Relaxed structures from a DFT study of Al(CH3CH(CH2)CH3)2(Me-amd) adsorbed on Al-terminated NiAl(100)

They can include metastable forms and reference structures, such as a clean host or a free molecule. Learned potentials proposed many of the starting structures, and made any amorphous part.

A slab (Al73C12H27N2Ni54), relaxed in rev-vdW-DF2 with the first 72 atoms held:
168
Lattice="12.2214 0 0 0 12.2214 0 0 0 27.5" pbc="T T F"
Al 2.037 0 6
Al 6.111 0 6
Al 10.184 0 6
Al 0 2.037 6
Al 4.074 2.037 6
Al 8.148 2.037 6
Al 2.037 4.074 6
Al 6.111 4.074 6
Al 10.184 4.074 6
Al 0 6.111 6
Al 4.074 6.111 6
Al 8.148 6.111 6
Al 2.037 8.148 6
Al 6.111 8.148 6
Al 10.184 8.148 6
Al 0 10.184 6
Al 4.074 10.184 6
Al 8.148 10.184 6
Ni 0 0 7.44
Ni 4.074 0 7.44
Ni 8.148 0 7.44
Ni 2.037 2.037 7.44
Ni 6.111 2.037 7.44
Ni 10.184 2.037 7.44
Ni 0 4.074 7.44
Ni 4.074 4.074 7.44
Ni 8.148 4.074 7.44
Ni 2.037 6.111 7.44
Ni 6.111 6.111 7.44
Ni 10.184 6.111 7.44
Ni 0 8.148 7.44
Ni 4.074 8.148 7.44
Ni 8.148 8.148 7.44
Ni 2.037 10.184 7.44
Ni 6.111 10.184 7.44
Ni 10.184 10.184 7.44
Al 2.037 0 8.881
Al 6.111 0 8.881
Al 10.184 0 8.881
Al 0 2.037 8.881
Al 4.074 2.037 8.881
Al 8.148 2.037 8.881
Al 2.037 4.074 8.881
Al 6.111 4.074 8.881
Al 10.184 4.074 8.881
Al 0 6.111 8.881
Al 4.074 6.111 8.881
Al 8.148 6.111 8.881
Al 2.037 8.148 8.881
Al 6.111 8.148 8.881
Al 10.184 8.148 8.881
Al 0 10.184 8.881
Al 4.074 10.184 8.881
Al 8.148 10.184 8.881
Ni 0 0 10.321
Ni 4.074 0 10.321
Ni 8.148 0 10.321
Ni 2.037 2.037 10.321
Ni 6.111 2.037 10.321
Ni 10.184 2.037 10.321
Ni 0 4.074 10.321
Ni 4.074 4.074 10.321
Ni 8.148 4.074 10.321
Ni 2.037 6.111 10.321
Ni 6.111 6.111 10.321
Ni 10.184 6.111 10.321
Ni 0 8.148 10.321
Ni 4.074 8.148 10.321
Ni 8.148 8.148 10.321
Ni 2.037 10.184 10.321
Ni 6.111 10.184 10.321
Ni 10.184 10.184 10.321
Al 10.198 0.026 11.741
Al 2.039 4.104 11.746
Al 4.069 6.12 11.748
Al 8.091 10.148 11.738
Al -0.001 10.191 11.746
Al 2.069 0.013 11.768
Al 4.118 2.034 11.776
Al 8.166 2.029 11.811
Al 0.007 2.068 11.764
Al 6.143 4.032 11.791
Al 10.184 4.089 11.81
Al 8.158 6.073 11.809
Al 12.204 6.132 11.791
Al 6.098 8.139 11.782
Al 10.169 8.112 11.779
Al 2.003 8.16 11.778
Al 4.066 10.195 11.794
Al 6.106 12.209 11.782
Ni 10.122 10.195 13.04
Ni 0.021 0.039 13.192
Ni 2.084 2.111 13.16
Ni 0.044 4.119 13.24
Ni 4.074 4.118 13.179
Ni 6.082 6.041 13.204
Ni 2.041 6.134 13.231
Ni 4.006 8.132 13.202
Ni 8.176 12.15 13.179
Ni 4.131 0.024 13.326
Ni 6.205 1.953 13.343
Ni 10.221 2.008 13.282
Ni 8.133 8.113 13.295
Ni 12.158 8.198 13.304
Ni 1.985 10.207 13.259
Ni 8.18 3.963 13.39
Ni 10.193 6.159 13.38
Ni 6.063 10.17 13.369
Al 2.052 0.08 14.568
Al 0.07 2.06 14.607
Al 4.079 2.115 14.584
Al 6.096 4.024 14.646
Al 2.069 4.101 14.63
Al 10.258 4.063 14.645
Al 4.063 6.111 14.631
Al 8.105 6.073 14.638
Al 6.042 8.066 14.577
Al 3.994 10.148 14.631
Al 8.14 10.154 14.567
Al 12.164 10.247 14.559
Al 10.245 12.134 14.618
Al 0.032 6.153 14.656
Al 1.995 8.165 14.656
Al 10.151 8.288 14.712
Al 6.155 12.186 14.701
Al 8.269 1.87 14.788
N 11.001 10.836 16.049
H 5.295 0.629 16.375
C 10.078 9.688 16.397
N 8.636 10.239 16.483
H 0.013 0.133 16.846
Al 8.155 12.204 16.882
H 7.916 8.281 16.963
C 6.036 0.172 17.085
H 6.735 9.59 17.168
C 11.702 11.459 17.204
H 3.254 0.063 17.274
C 7.794 9.329 17.295
H 5.001 10.535 17.514
H 6.29 1.116 17.617
H 8.232 3.075 17.562
H 11.586 8.692 17.558
H 0.231 10.779 17.64
H 10.412 1.845 17.7
C 10.533 8.992 17.677
H 9.967 8.069 17.854
C 5.168 11.511 18.014
H 11.005 11.768 17.99
C 3.788 12.148 18.229
H 9.496 4.047 18.348
H 8.048 9.381 18.365
C 8.884 3.136 18.45
C 8.876 0.619 18.644
C 9.756 1.887 18.595
H 10.456 9.62 18.583
H 3.889 0.918 18.701
H 3.16 11.52 18.881
H 9.423 12.01 19.132
H 8.022 0.821 19.316
H 8.236 3.257 19.335
H 6.83 10.854 19.311
C 5.815 11.262 19.38
C 10.662 2.008 19.823
H 11.286 2.915 19.776
H 11.335 1.139 19.912
H 5.877 12.206 19.946
H 5.205 10.56 19.969
H 10.059 2.057 20.745

A slab (Al73C12H27N2Ni54), relaxed in rev-vdW-DF2 with the first 72 atoms held:
168
Lattice="12.2214 0 0 0 12.2214 0 0 0 27.5" pbc="T T F"
Al 2.037 0 6
Al 6.111 0 6
Al 10.184 0 6
Al 0 2.037 6
Al 4.074 2.037 6
Al 8.148 2.037 6
Al 2.037 4.074 6
Al 6.111 4.074 6
Al 10.184 4.074 6
Al 0 6.111 6
Al 4.074 6.111 6
Al 8.148 6.111 6
Al 2.037 8.148 6
Al 6.111 8.148 6
Al 10.184 8.148 6
Al 0 10.184 6
Al 4.074 10.184 6
Al 8.148 10.184 6
Ni 0 0 7.44
Ni 4.074 0 7.44
Ni 8.148 0 7.44
Ni 2.037 2.037 7.44
Ni 6.111 2.037 7.44
Ni 10.184 2.037 7.44
Ni 0 4.074 7.44
Ni 4.074 4.074 7.44
Ni 8.148 4.074 7.44
Ni 2.037 6.111 7.44
Ni 6.111 6.111 7.44
Ni 10.184 6.111 7.44
Ni 0 8.148 7.44
Ni 4.074 8.148 7.44
Ni 8.148 8.148 7.44
Ni 2.037 10.184 7.44
Ni 6.111 10.184 7.44
Ni 10.184 10.184 7.44
Al 2.037 0 8.881
Al 6.111 0 8.881
Al 10.184 0 8.881
Al 0 2.037 8.881
Al 4.074 2.037 8.881
Al 8.148 2.037 8.881
Al 2.037 4.074 8.881
Al 6.111 4.074 8.881
Al 10.184 4.074 8.881
Al 0 6.111 8.881
Al 4.074 6.111 8.881
Al 8.148 6.111 8.881
Al 2.037 8.148 8.881
Al 6.111 8.148 8.881
Al 10.184 8.148 8.881
Al 0 10.184 8.881
Al 4.074 10.184 8.881
Al 8.148 10.184 8.881
Ni 0 0 10.321
Ni 4.074 0 10.321
Ni 8.148 0 10.321
Ni 2.037 2.037 10.321
Ni 6.111 2.037 10.321
Ni 10.184 2.037 10.321
Ni 0 4.074 10.321
Ni 4.074 4.074 10.321
Ni 8.148 4.074 10.321
Ni 2.037 6.111 10.321
Ni 6.111 6.111 10.321
Ni 10.184 6.111 10.321
Ni 0 8.148 10.321
Ni 4.074 8.148 10.321
Ni 8.148 8.148 10.321
Ni 2.037 10.184 10.321
Ni 6.111 10.184 10.321
Ni 10.184 10.184 10.321
Al 8.138 2.031 11.744
Al 2.044 8.13 11.742
Al 4.066 10.196 11.737
Al 12.168 10.205 11.747
Al 2.018 0.039 11.782
Al 6.074 0.002 11.765
Al 4.046 2.03 11.79
Al 0.005 2.065 11.812
Al 2.037 4.055 11.806
Al 6.109 4.058 11.751
Al 10.211 4.102 11.799
Al 0.014 6.111 11.805
Al 4.089 6.091 11.763
Al 8.192 6.103 11.762
Al 6.152 8.14 11.761
Al 10.191 8.142 11.798
Al 8.149 10.173 11.781
Al 10.173 12.209 11.783
Ni 1.977 10.178 13.05
Ni 8.073 0.017 13.194
Ni 6.097 2.03 13.204
Ni 10.135 2.046 13.198
Ni 8.129 4.01 13.211
Ni 4.104 4.057 13.246
Ni 2.069 6.133 13.233
Ni 6.167 6.057 13.193
Ni 4.118 8.147 13.162
Ni 0.019 8.188 13.21
Ni 6.062 10.204 13.217
Ni 12.205 0.006 13.296
Ni 8.223 8.118 13.298
Ni 4.015 12.213 13.299
Ni 2.027 2.008 13.394
Ni 0.046 4.164 13.374
Ni 10.311 6.172 13.385
Ni 10.154 10.128 13.363
Al 8.18 6.037 14.52
Al 4.042 10.162 14.546
Al 6.068 0.013 14.649
Al 10.117 0.016 14.583
Al 8.119 2.017 14.638
Al 12.158 2.046 14.643
Al 6.122 4.048 14.638
Al 10.179 4.067 14.611
Al 4.136 6.13 14.599
Al 6.139 8.117 14.551
Al 2.172 8.236 14.596
Al 8.061 10.216 14.586
Al 12.218 10.18 14.596
Al 4.098 2.024 14.662
Al 2.1 4.108 14.666
Al 1.997 12.093 14.708
Al 0.157 6.261 14.818
Al 10.18 8.122 14.851
N 2.935 9.616 16.068
C 1.97 10.732 16.401
N 0.562 10.09 16.5
H 8.215 6.607 16.553
Al 0.491 8.081 16.811
H 4.196 8.133 16.88
C 9.67 8.207 16.868
H 9.082 9.149 16.884
C 3.643 9.02 17.229
H 11.902 11.928 17.156
H 10.402 5.58 17.322
H 10.851 10.509 17.277
C 8.801 7.061 17.41
C 11.886 10.852 17.404
H 2.594 6.054 17.637
H 10.458 8.386 17.625
H 3.419 11.822 17.551
H 4.373 9.721 17.667
C 2.386 11.46 17.676
H 1.762 0.126 17.847
H 7.082 8.313 17.897
C 9.617 5.924 18.015
H 2.953 8.695 18.02
H 8.976 5.064 18.261
C 7.726 7.56 18.379
H 0.301 5.538 18.466
H 12.169 10.729 18.462
H 2.351 10.836 18.587
C 2.397 5.871 18.708
H 7.088 6.731 18.728
C 0.592 7.659 18.764
H 2.635 4.814 18.907
H 10.109 6.26 18.942
C 0.948 6.194 19.08
H 11.833 7.905 19.215
H 3.1 6.49 19.292
H 8.196 8.028 19.259
H 1.311 8.332 19.272
C 0.687 5.857 20.552
H 0.916 4.802 20.77
H 11.857 6.04 20.823
H 1.315 6.482 21.207

A slab (Al73C12H27N2Ni54), relaxed in rev-vdW-DF2 with the first 72 atoms held:
168
Lattice="12.2214 0 0 0 12.2214 0 0 0 27.5" pbc="T T F"
Al 2.037 0 6
Al 6.111 0 6
Al 10.184 0 6
Al 0 2.037 6
Al 4.074 2.037 6
Al 8.148 2.037 6
Al 2.037 4.074 6
Al 6.111 4.074 6
Al 10.184 4.074 6
Al 0 6.111 6
Al 4.074 6.111 6
Al 8.148 6.111 6
Al 2.037 8.148 6
Al 6.111 8.148 6
Al 10.184 8.148 6
Al 0 10.184 6
Al 4.074 10.184 6
Al 8.148 10.184 6
Ni 0 0 7.44
Ni 4.074 0 7.44
Ni 8.148 0 7.44
Ni 2.037 2.037 7.44
Ni 6.111 2.037 7.44
Ni 10.184 2.037 7.44
Ni 0 4.074 7.44
Ni 4.074 4.074 7.44
Ni 8.148 4.074 7.44
Ni 2.037 6.111 7.44
Ni 6.111 6.111 7.44
Ni 10.184 6.111 7.44
Ni 0 8.148 7.44
Ni 4.074 8.148 7.44
Ni 8.148 8.148 7.44
Ni 2.037 10.184 7.44
Ni 6.111 10.184 7.44
Ni 10.184 10.184 7.44
Al 2.037 0 8.881
Al 6.111 0 8.881
Al 10.184 0 8.881
Al 0 2.037 8.881
Al 4.074 2.037 8.881
Al 8.148 2.037 8.881
Al 2.037 4.074 8.881
Al 6.111 4.074 8.881
Al 10.184 4.074 8.881
Al 0 6.111 8.881
Al 4.074 6.111 8.881
Al 8.148 6.111 8.881
Al 2.037 8.148 8.881
Al 6.111 8.148 8.881
Al 10.184 8.148 8.881
Al 0 10.184 8.881
Al 4.074 10.184 8.881
Al 8.148 10.184 8.881
Ni 0 0 10.321
Ni 4.074 0 10.321
Ni 8.148 0 10.321
Ni 2.037 2.037 10.321
Ni 6.111 2.037 10.321
Ni 10.184 2.037 10.321
Ni 0 4.074 10.321
Ni 4.074 4.074 10.321
Ni 8.148 4.074 10.321
Ni 2.037 6.111 10.321
Ni 6.111 6.111 10.321
Ni 10.184 6.111 10.321
Ni 0 8.148 10.321
Ni 4.074 8.148 10.321
Ni 8.148 8.148 10.321
Ni 2.037 10.184 10.321
Ni 6.111 10.184 10.321
Ni 10.184 10.184 10.321
Al 10.203 0.029 11.746
Al 8.108 10.167 11.737
Al 2.063 0.002 11.784
Al 4.098 2.033 11.77
Al 8.166 2.038 11.771
Al 0.003 2.055 11.78
Al 6.126 4.048 11.781
Al 2.045 4.09 11.753
Al 10.192 4.08 11.808
Al 4.067 6.109 11.755
Al 8.155 6.092 11.793
Al 12.209 6.13 11.793
Al 6.095 8.135 11.762
Al 10.175 8.116 11.77
Al 2 8.163 11.786
Al 0.015 10.186 11.761
Al 4.05 10.191 11.785
Al 6.116 12.218 11.809
Ni 10.141 10.178 13.039
Ni 0.015 0.01 13.201
Ni 2.088 2.088 13.188
Ni 0.051 4.103 13.238
Ni 4.077 4.085 13.225
Ni 2.046 6.117 13.22
Ni 6.081 6.062 13.206
Ni 3.998 8.131 13.216
Ni 6.087 10.172 13.236
Ni 8.207 12.18 13.22
Ni 4.115 0.014 13.311
Ni 6.135 1.997 13.284
Ni 8.168 4.031 13.305
Ni 8.132 8.142 13.28
Ni 12.148 8.2 13.325
Ni 2.004 10.204 13.335
Ni 10.218 2 13.383
Ni 10.192 6.177 13.353
Al 6.04 8.102 14.535
Al 2.045 0.07 14.614
Al 0.076 2.04 14.624
Al 8.15 1.956 14.58
Al 4.096 2.065 14.63
Al 2.061 4.091 14.636
Al 6.105 4.058 14.643
Al 10.242 4.1 14.623
Al 0.029 6.138 14.65
Al 4.064 6.109 14.629
Al 8.109 6.093 14.624
Al 4.068 10.163 14.627
Al 8.088 10.19 14.595
Al 12.163 10.242 14.623
Al 10.238 12.074 14.597
Al 1.992 8.139 14.654
Al 10.133 8.292 14.705
Al 6.126 12.182 14.784
N 10.914 10.826 16.088
C 10.031 9.636 16.409
N 8.567 10.101 16.513
H 8.413 2.191 16.592
H 7.983 8.057 16.794
H 11.979 0.205 16.973
H 9.805 1.212 16.978
H 6.7 9.257 17.099
Al 7.59 11.892 17.053
C 7.778 9.059 17.217
C 8.75 1.346 17.268
C 11.481 11.494 17.287
H 4.565 0.768 17.515
H 11.599 8.704 17.554
H 4.949 10.511 17.559
C 10.526 8.927 17.669
H 10.023 7.961 17.809
H 0.016 10.869 17.788
H 10.697 11.749 18.017
H 7.41 3.677 18.13
H 3.14 12.095 18.091
H 9.957 3.712 18.154
C 4.186 0.128 18.331
H 8.001 9.03 18.293
C 5.047 11.098 18.501
H 6.51 2.225 18.616
H 10.394 9.516 18.594
C 8.695 2.013 18.668
C 6.527 11.481 18.713
H 10.857 2.333 18.826
C 7.407 2.824 18.831
C 9.919 2.904 18.906
H 4.189 0.727 19.258
H 7.044 10.677 19.267
H 6.566 0.135 19.385
H 8.701 1.211 19.432
H 3.446 9.946 19.454
C 4.5 10.219 19.63
H 5.08 9.287 19.725
H 7.314 3.226 19.851
H 9.888 3.371 19.903
H 4.558 10.75 20.595

A slab (Al73C12H27N2Ni54), relaxed in rev-vdW-DF2 with the first 72 atoms held:
168
Lattice="12.2214 0 0 0 12.2214 0 0 0 27.5" pbc="T T F"
Al 2.037 0 6
Al 6.111 0 6
Al 10.184 0 6
Al 0 2.037 6
Al 4.074 2.037 6
Al 8.148 2.037 6
Al 2.037 4.074 6
Al 6.111 4.074 6
Al 10.184 4.074 6
Al 0 6.111 6
Al 4.074 6.111 6
Al 8.148 6.111 6
Al 2.037 8.148 6
Al 6.111 8.148 6
Al 10.184 8.148 6
Al 0 10.184 6
Al 4.074 10.184 6
Al 8.148 10.184 6
Ni 0 0 7.44
Ni 4.074 0 7.44
Ni 8.148 0 7.44
Ni 2.037 2.037 7.44
Ni 6.111 2.037 7.44
Ni 10.184 2.037 7.44
Ni 0 4.074 7.44
Ni 4.074 4.074 7.44
Ni 8.148 4.074 7.44
Ni 2.037 6.111 7.44
Ni 6.111 6.111 7.44
Ni 10.184 6.111 7.44
Ni 0 8.148 7.44
Ni 4.074 8.148 7.44
Ni 8.148 8.148 7.44
Ni 2.037 10.184 7.44
Ni 6.111 10.184 7.44
Ni 10.184 10.184 7.44
Al 2.037 0 8.881
Al 6.111 0 8.881
Al 10.184 0 8.881
Al 0 2.037 8.881
Al 4.074 2.037 8.881
Al 8.148 2.037 8.881
Al 2.037 4.074 8.881
Al 6.111 4.074 8.881
Al 10.184 4.074 8.881
Al 0 6.111 8.881
Al 4.074 6.111 8.881
Al 8.148 6.111 8.881
Al 2.037 8.148 8.881
Al 6.111 8.148 8.881
Al 10.184 8.148 8.881
Al 0 10.184 8.881
Al 4.074 10.184 8.881
Al 8.148 10.184 8.881
Ni 0 0 10.321
Ni 4.074 0 10.321
Ni 8.148 0 10.321
Ni 2.037 2.037 10.321
Ni 6.111 2.037 10.321
Ni 10.184 2.037 10.321
Ni 0 4.074 10.321
Ni 4.074 4.074 10.321
Ni 8.148 4.074 10.321
Ni 2.037 6.111 10.321
Ni 6.111 6.111 10.321
Ni 10.184 6.111 10.321
Ni 0 8.148 10.321
Ni 4.074 8.148 10.321
Ni 8.148 8.148 10.321
Ni 2.037 10.184 10.321
Ni 6.111 10.184 10.321
Ni 10.184 10.184 10.321
Al 0.015 6.07 11.738
Al 10.154 8.165 11.748
Al 6.095 0.009 11.753
Al 10.182 0.027 11.785
Al 4.075 2.029 11.754
Al 12.215 2.013 11.785
Al 8.152 2.064 11.77
Al 2.049 4.057 11.762
Al 6.136 4.09 11.781
Al 10.188 4.079 11.809
Al 4.09 6.118 11.791
Al 8.146 6.132 11.771
Al 2.07 8.137 11.771
Al 6.105 8.157 11.807
Al 4.055 10.17 11.793
Al 8.13 10.19 11.781
Al 12.22 10.198 11.762
Al 2.021 12.184 11.786
Ni 0.008 8.101 13.039
Ni 4.067 0.006 13.218
Ni 8.096 0.058 13.19
Ni 2.055 1.96 13.218
Ni 6.1 2.043 13.227
Ni 0.012 4.049 13.237
Ni 4.122 4.041 13.202
Ni 10.223 6.167 13.228
Ni 6.083 10.238 13.236
Ni 10.174 10.198 13.202
Ni 10.171 2.08 13.315
Ni 8.188 4.105 13.28
Ni 2.038 6.095 13.28
Ni 6.142 6.133 13.296
Ni 1.986 10.11 13.324
Ni 12.203 12.187 13.336
Ni 4.008 8.152 13.361
Ni 8.186 8.192 13.392
Al 2.084 4.003 14.535
Al 6.093 0.026 14.637
Al 10.116 0.008 14.611
Al 0.023 2.031 14.624
Al 4.076 2.026 14.628
Al 8.119 2.068 14.629
Al 6.126 4.073 14.647
Al 12.218 6.047 14.602
Al 4.087 6.065 14.622
Al 8.21 6.122 14.574
Al 6.086 8.207 14.62
Al 10.333 8.196 14.598
Al 12.164 10.124 14.622
Al 8.144 10.27 14.628
Al 1.894 8.096 14.705
Al 4.048 10.214 14.651
Al 2.047 12.174 14.655
Al 10.223 4.097 14.788
N 11.581 8.872 16.082
C 0.554 7.999 16.41
N 0.102 6.531 16.523
H 8.069 6.141 16.627
H 2.153 5.972 16.804
H 8.828 7.683 17.027
H 9.958 9.911 16.958
H 0.969 4.674 17.106
Al 10.555 5.55 17.077
C 1.153 5.755 17.226
C 8.829 6.618 17.321
C 10.896 9.428 17.277
H 11.903 2.874 17.444
H 9.422 2.475 17.512
H 1.467 9.581 17.551
C 1.255 8.507 17.669
H 2.224 8.014 17.817
H 11.505 10.192 17.785
H 6.103 6.456 17.926
H 10.358 1.037 17.988
H 10.65 8.636 17.998
C 10.107 2.071 18.278
H 1.177 5.976 18.303
C 11.357 2.941 18.416
H 6.682 8.079 18.373
H 0.662 8.373 18.593
C 10.966 4.409 18.685
C 8.147 6.499 18.705
C 6.704 7.014 18.662
H 8.115 5.428 18.982
H 9.558 2.036 19.234
H 0.349 1.328 19.265
H 10.073 4.415 19.337
H 11.755 4.906 19.278
C 0.072 2.373 19.486
H 1.001 2.961 19.555
H 6.213 6.919 19.644
H 8.954 8.326 19.569
H 9.996 6.898 19.816
C 8.951 7.243 19.774
H 11.808 2.395 20.476
H 8.508 7.095 20.77

A slab (Al73C12H27N2Ni54), relaxed in rev-vdW-DF2 with the first 72 atoms held:
168
Lattice="12.2214 0 0 0 12.2214 0 0 0 27.5" pbc="T T F"
Al 2.037 0 6
Al 6.111 0 6
Al 10.184 0 6
Al 0 2.037 6
Al 4.074 2.037 6
Al 8.148 2.037 6
Al 2.037 4.074 6
Al 6.111 4.074 6
Al 10.184 4.074 6
Al 0 6.111 6
Al 4.074 6.111 6
Al 8.148 6.111 6
Al 2.037 8.148 6
Al 6.111 8.148 6
Al 10.184 8.148 6
Al 0 10.184 6
Al 4.074 10.184 6
Al 8.148 10.184 6
Ni 0 0 7.44
Ni 4.074 0 7.44
Ni 8.148 0 7.44
Ni 2.037 2.037 7.44
Ni 6.111 2.037 7.44
Ni 10.184 2.037 7.44
Ni 0 4.074 7.44
Ni 4.074 4.074 7.44
Ni 8.148 4.074 7.44
Ni 2.037 6.111 7.44
Ni 6.111 6.111 7.44
Ni 10.184 6.111 7.44
Ni 0 8.148 7.44
Ni 4.074 8.148 7.44
Ni 8.148 8.148 7.44
Ni 2.037 10.184 7.44
Ni 6.111 10.184 7.44
Ni 10.184 10.184 7.44
Al 2.037 0 8.881
Al 6.111 0 8.881
Al 10.184 0 8.881
Al 0 2.037 8.881
Al 4.074 2.037 8.881
Al 8.148 2.037 8.881
Al 2.037 4.074 8.881
Al 6.111 4.074 8.881
Al 10.184 4.074 8.881
Al 0 6.111 8.881
Al 4.074 6.111 8.881
Al 8.148 6.111 8.881
Al 2.037 8.148 8.881
Al 6.111 8.148 8.881
Al 10.184 8.148 8.881
Al 0 10.184 8.881
Al 4.074 10.184 8.881
Al 8.148 10.184 8.881
Ni 0 0 10.321
Ni 4.074 0 10.321
Ni 8.148 0 10.321
Ni 2.037 2.037 10.321
Ni 6.111 2.037 10.321
Ni 10.184 2.037 10.321
Ni 0 4.074 10.321
Ni 4.074 4.074 10.321
Ni 8.148 4.074 10.321
Ni 2.037 6.111 10.321
Ni 6.111 6.111 10.321
Ni 10.184 6.111 10.321
Ni 0 8.148 10.321
Ni 4.074 8.148 10.321
Ni 8.148 8.148 10.321
Ni 2.037 10.184 10.321
Ni 6.111 10.184 10.321
Ni 10.184 10.184 10.321
Al 2.071 4.057 11.747
Al 8.149 10.172 11.747
Al 6.102 12.217 11.743
Al 2.016 0.001 11.815
Al 0.009 2.019 11.767
Al 4.059 2.032 11.783
Al 8.147 2.04 11.764
Al 6.124 4.071 11.778
Al 10.167 4.078 11.757
Al 4.085 6.106 11.8
Al 8.153 6.103 11.792
Al 12.211 6.158 11.76
Al 6.111 8.141 11.767
Al 10.193 8.148 11.796
Al 2.024 8.164 11.768
Al 0.003 10.198 11.816
Al 4.06 10.178 11.774
Al 10.2 12.219 11.778
Ni 0.039 4.109 13.041
Ni 6.122 2.001 13.216
Ni 10.186 2.047 13.207
Ni 4.073 4.061 13.249
Ni 2.011 6.088 13.194
Ni 4.068 8.144 13.227
Ni 8.129 8.163 13.236
Ni 6.131 10.192 13.201
Ni 10.145 10.197 13.23
Ni 4.094 12.204 13.196
Ni 8.114 12.187 13.171
Ni 8.161 4.045 13.325
Ni 6.13 6.112 13.273
Ni 10.215 6.091 13.281
Ni 2.035 10.153 13.335
Ni 12.204 0.104 13.401
Ni 1.995 2.071 13.374
Ni 0.011 8.141 13.394
Al 10.114 0.025 14.623
Al 4.103 2.004 14.615
Al 8.148 1.973 14.607
Al 12.161 2.238 14.645
Al 6.103 4.037 14.603
Al 2.083 4.137 14.641
Al 10.217 4.059 14.598
Al 8.166 6.13 14.63
Al 2.084 8.059 14.599
Al 6.091 8.169 14.624
Al 10.152 8.154 14.649
Al 4.121 10.188 14.623
Al 8.133 10.191 14.632
Al 12.171 10.229 14.628
Al 6.109 12.207 14.625
Al 12.208 6.021 14.66
Al 4.13 6.108 14.705
Al 2.083 12.22 14.654
N 11.445 3.524 16.081
C 0.059 4.787 16.396
N 1.531 4.45 16.52
H 2.422 8.632 16.481
H 10.296 1.954 16.898
Al 2.805 6.012 16.979
H 1.351 2.382 17.082
H 0.871 7.998 17.058
C 1.962 7.889 17.202
C 10.824 2.853 17.256
C 1.819 3.316 17.436
H 5.069 4.095 17.372
H 6.155 6.364 17.441
H 2.904 3.135 17.464
H 10.662 5.681 17.532
C 11.733 5.45 17.656
H 2.632 10.566 17.744
H 10.079 3.492 17.755
H 0.025 6.398 17.842
H 7.264 5.058 17.933
H 11.567 2.535 18.001
C 6.341 5.595 18.21
C 5.152 4.643 18.34
H 0.984 10.258 18.343
H 1.477 3.522 18.463
C 2.053 10.063 18.536
H 11.84 4.834 18.566
C 3.852 5.437 18.598
C 2.33 8.557 18.559
H 3.414 8.417 18.729
H 6.347 3.027 19.208
H 3.179 4.851 19.25
H 6.521 6.115 19.166
H 4.105 6.338 19.185
C 5.423 3.59 19.419
H 4.595 2.866 19.488
H 2.316 10.532 19.497
H 0.486 8.054 19.598
C 1.571 7.893 19.71
H 1.752 6.809 19.757
H 5.532 4.069 20.406
H 1.874 8.327 20.675
